- RuCoGeSi (001) surface (P2_1), 9.4 Å film: PBEsol calculated energy gap 0.00 eV
- wurtzite MgO: HSE06@PBE calculated energy gap 4.99 eV; vs lab value: MgO (rocksalt, Fm-3m): band gap 7.5 eV (direct)
- CoCuSi2 (Pmc21), (010) surface, 11.3 Å film: WC calculated energy gap 0.00 eV
- InAlO3 (11-20) surface (R3m), 11.4 Å film: HSE06@PBE calculated energy gap 3.25 eV
- anti-K2NiF4-type Ca4P2O: r2SCAN calculated energy gap 1.62 eV
- ordered Ge0.25Sn0.5Si0.25O2 (Imm2): PBE calculated energy gap 1.38 eV
- ordered Al0.75Ga0.25As (P-43m): r2SCAN calculated energy gap 1.51 eV; vs lab value: Al0.75Ga0.25As (alloy, F-43m): band gap 2.0 eV (300 K, indirect, Schottky barrier photoresponse)
- NaGaTe2 (101) surface (I4/mcm), 13.0 Å film: HSE06@PBE calculated energy gap 1.39 eV